| Crystal | Space group | Functional | Result |
|---|---|---|---|
| rhombohedral CaMg2NpO6 | R3 | r2SCAN+U | EFG V_zz (Ca) 1.94 ×10²¹ V/m²; asymmetry parameter of the electric field gradient at Ca 0.00; magnitude of C_Q(Ca) 1.91 MHz; maximum calcium nuclear quadrupole resonance (NQR) frequency 0.410 MHz |
| monoclinic BaAg2GeSe2S2 | C2 | r2SCAN+rVV10 | EFG V_zz (S) 12.6 ×10²¹ V/m²; asymmetry parameter of the electric field gradient at S 0.66; magnitude of C_Q(S) 21.2 MHz; maximum sulfur nuclear quadrupole resonance (NQR) frequency 11.4 MHz |
| Ca2LaAg | P4mm | r2SCAN | EFG V_zz (La) 2.67 ×10²¹ V/m²; asymmetry parameter of the electric field gradient at La 0.62; magnitude of C_Q(La) 13.3 MHz; maximum lanthanum nuclear quadrupole resonance (NQR) frequency 2.74 MHz; EFG V_zz (Ag) -1.13 ×10²¹ V/m²; asymmetry parameter of the electric field gradient at Ag 0.76 |
| orthorhombic Pt2RhAl | Fmmm | r2SCAN | EFG V_zz (Rh) -3.33 ×10²¹ V/m²; asymmetry parameter of the electric field gradient at Rh 0.19; EFG V_zz (Al) -1.82 ×10²¹ V/m²; asymmetry parameter of the electric field gradient at Al 0.10; magnitude of C_Q(Al) 6.46 MHz; maximum aluminum nuclear quadrupole resonance (NQR) frequency 1.93 MHz |
| hexagonal Gd3Ni8Al | P6_3/mmc | r2SCAN | EFG V_zz (Al) -1.63 ×10²¹ V/m²; asymmetry parameter of the electric field gradient at Al 0.00; magnitude of C_Q(Al) 5.80 MHz; maximum aluminum nuclear quadrupole resonance (NQR) frequency 1.74 MHz |
| tetragonal Mg4AgIn5 | P4/mmm | r2SCAN | EFG V_zz (Ag) -0.14 ×10²¹ V/m²; asymmetry parameter of the electric field gradient at Ag 0.00 |
| C6H2O2F4 | P21/c | r2SCAN+rVV10 | EFG V_zz (H) 3.23 ×10²¹ V/m²; asymmetry parameter of the electric field gradient at H 0.18; magnitude of C_Q(H) 0.223 MHz; maximum hydrogen nuclear quadrupole resonance (NQR) frequency 0.178 MHz; EFG V_zz (O) 15.8 ×10²¹ V/m²; asymmetry parameter of the electric field gradient at O 0.89 |
| orthorhombic NiBi3 | Pnma | r2SCAN+rVV10 | EFG V_zz (Ni) -1.47 ×10²¹ V/m²; asymmetry parameter of the electric field gradient at Ni 0.67; magnitude of C_Q(Ni) 5.76 MHz; maximum nickel nuclear quadrupole resonance (NQR) frequency 3.08 MHz |
| tetragonal CePdAl3 | - | r2SCAN | EFG V_zz (Pd) 0.39 ×10²¹ V/m²; asymmetry parameter of the electric field gradient at Pd 0.27; magnitude of C_Q(Pd) 6.27 MHz; maximum palladium nuclear quadrupole resonance (NQR) frequency 1.85 MHz |
| GdAcO3 | Pnma | r2SCAN | EFG V_zz (Gd) 6.17 ×10²¹ V/m²; asymmetry parameter of the electric field gradient at Gd 0.60; magnitude of C_Q(Gd) 189 MHz; maximum gadolinium nuclear quadrupole resonance (NQR) frequency 100 MHz; EFG V_zz (Ac) -32.7 ×10²¹ V/m²; asymmetry parameter of the electric field gradient at Ac 0.54 |
| Ca2ZnF6 | P21/c | r2SCAN | EFG V_zz (Ca) 2.74 ×10²¹ V/m²; asymmetry parameter of the electric field gradient at Ca 0.67; magnitude of C_Q(Ca) 2.70 MHz; maximum calcium nuclear quadrupole resonance (NQR) frequency 0.552 MHz; EFG V_zz (Zn) 2.75 ×10²¹ V/m²; asymmetry parameter of the electric field gradient at Zn 0.96 |
| monoclinic ordered Y2BiAs0.5P0.5 | P2/m | r2SCAN+rVV10 | EFG V_zz (As) -1.53 ×10²¹ V/m²; asymmetry parameter of the electric field gradient at As 0.29; magnitude of C_Q(As) 11.5 MHz; maximum arsenic nuclear quadrupole resonance (NQR) frequency 5.82 MHz; EFG V_zz (P) -0.65 ×10²¹ V/m²; asymmetry parameter of the electric field gradient at P 0.31 |
| MnAu8Ga2 | P-1 | r2SCAN | EFG V_zz (Mn) 5.14 ×10²¹ V/m²; asymmetry parameter of the electric field gradient at Mn 0.22; magnitude of C_Q(Mn) 41.0 MHz; maximum manganese nuclear quadrupole resonance (NQR) frequency 12.2 MHz; EFG V_zz (Ga) -2.61 ×10²¹ V/m²; asymmetry parameter of the electric field gradient at Ga 0.82 |
| orthorhombic TiSi2O6 | Pbca | r2SCAN | EFG V_zz (Ti) -1.98 ×10²¹ V/m²; asymmetry parameter of the electric field gradient at Ti 0.70; magnitude of C_Q(Ti) 11.8 MHz; maximum titanium nuclear quadrupole resonance (NQR) frequency 2.40 MHz |
| B-Nb2O5 | C2/c | r2SCAN | EFG V_zz (Nb) 6.03 ×10²¹ V/m²; asymmetry parameter of the electric field gradient at Nb 0.45; magnitude of C_Q(Nb) 46.6 MHz; maximum niobium nuclear quadrupole resonance (NQR) frequency 7.65 MHz |
| hexagonal Y2InC | P6_3/mmc | r2SCAN | EFG V_zz (C) 0.51 ×10²¹ V/m²; asymmetry parameter of the electric field gradient at C 0.00 |
| CaMg4Ga | Pmma | r2SCAN | EFG V_zz (Ca) 1.61 ×10²¹ V/m²; asymmetry parameter of the electric field gradient at Ca 0.63; magnitude of C_Q(Ca) 1.59 MHz; maximum calcium nuclear quadrupole resonance (NQR) frequency 0.326 MHz; EFG V_zz (Ga) -4.44 ×10²¹ V/m²; asymmetry parameter of the electric field gradient at Ga 0.08 |
| monoclinic K2CeBr4Cl2 | C2/m | r2SCAN+rVV10 | EFG V_zz (K) -1.10 ×10²¹ V/m²; asymmetry parameter of the electric field gradient at K 0.18; magnitude of C_Q(K) 1.60 MHz; maximum potassium nuclear quadrupole resonance (NQR) frequency 0.803 MHz; EFG V_zz (Ce) -5.57 ×10²¹ V/m²; asymmetry parameter of the electric field gradient at Ce 0.59 |
| trigonal CaLaPt2Zn2 | P-3m1 | r2SCAN | EFG V_zz (Ca) -0.92 ×10²¹ V/m²; asymmetry parameter of the electric field gradient at Ca 0.00; magnitude of C_Q(Ca) 0.909 MHz; maximum calcium nuclear quadrupole resonance (NQR) frequency 0.195 MHz; EFG V_zz (La) -7.03 ×10²¹ V/m²; asymmetry parameter of the electric field gradient at La 0.00 |
| tetragonal CaNi2P4 | I4/mmm | r2SCAN | EFG V_zz (Ca) -2.59 ×10²¹ V/m²; asymmetry parameter of the electric field gradient at Ca 0.00; magnitude of C_Q(Ca) 2.55 MHz; maximum calcium nuclear quadrupole resonance (NQR) frequency 0.547 MHz; EFG V_zz (Ni) -1.81 ×10²¹ V/m²; asymmetry parameter of the electric field gradient at Ni 0.00 |
| orthorhombic Cr3RuIr4 | Pmma | r2SCAN | EFG V_zz (Ru) -3.47 ×10²¹ V/m²; asymmetry parameter of the electric field gradient at Ru 0.17; magnitude of C_Q(Ru) 38.6 MHz; maximum ruthenium nuclear quadrupole resonance (NQR) frequency 11.5 MHz |
| Tl2Y4Cu4S9 | C2/m | r2SCAN | EFG V_zz (Tl) -6.30 ×10²¹ V/m²; asymmetry parameter of the electric field gradient at Tl 0.26 |
| Fe2OCl2 | Fddd | r2SCAN+U | EFG V_zz (Fe) 9.24 ×10²¹ V/m²; asymmetry parameter of the electric field gradient at Fe 0.74; EFG V_zz (O) -3.09 ×10²¹ V/m²; asymmetry parameter of the electric field gradient at O 0.39; magnitude of C_Q(O) 1.91 MHz; maximum oxygen nuclear quadrupole resonance (NQR) frequency 0.558 MHz |
| CdGaSbTe | R3m | r2SCAN+rVV10 | EFG V_zz (Cd) -5.86 ×10²¹ V/m²; asymmetry parameter of the electric field gradient at Cd 0.00; EFG V_zz (Ga) 3.74 ×10²¹ V/m²; asymmetry parameter of the electric field gradient at Ga 0.00; magnitude of C_Q(Ga) 15.5 MHz; maximum gallium nuclear quadrupole resonance (NQR) frequency 7.73 MHz |